| Compound | Case | Method | Remark | Quadrupole coupling C_Q of ⁶⁷Zn [MHz] |
|---|---|---|---|---|
| low-density non-crystalline InGaZnO4 (mass density 4.75 g/cm³) | Zn atom (bonded to 4 O; 2.85 Å from the defect) at an O vacancy (charge +2; the missing O was bonded to 2 In and 1 Ga; nearest metals In at 2.2 Å, Ga at 2.3 Å, Zn at 2.8 Å and In at 3.3 Å) | LAK on r2SCAN geometries | such values missed their lab check; a learned potential made the glass; includes a lasting rearrangement of the glass | 31.0 |